DFT results

SrYPt2Zn2 (P-3m1, No. 164) by BEEF-vdW → ΔEf -0.84 eV per atom
TaMo2Pt (Ama2, No. 40) by PET-MAD-S 1.6 (machine-learned potential) → ΔEf -0.26 eV per atom
ScZr3O (Pm-3m, No. 221) by OFR2 → ΔEf -1.14 eV per atom
Mg2Cd4SeS3Te2 (P1) by PBEsol → ΔEf -0.72 eV per atom
BaSn2Te3 (P-3m1, No. 164) by BLYP → ΔEf -0.85 eV per atom
Y2CoPtB (P4/mmm) by MS-PBEl → ΔEf -0.43 eV per atom
TaNb2C3 (P-62c) by r2SCAN → ΔEf -0.22 eV per atom
CdHg5S2Te4 (P3m1, No. 156) by N12 → ΔEf -0.13 eV per atom
ordered Ta0.25Nb0.75P (Cm, No. 8) by PBEsol → ΔEf -1.09 eV per atom
ordered Ga0.5Al0.5As0.5Sb0.5 (P3m1, No. 156) by r2SCAN → ΔEf -0.37 eV per atom
ordered In0.25Ga0.75Sb0.75As0.25 (Pmm2, No. 25) by r2SCAN → ΔEf -0.25 eV per atom
Cu2GaAl2 (P-3m1, No. 164) by r2SCAN+D3(BJ) → ΔEf -0.13 eV per atom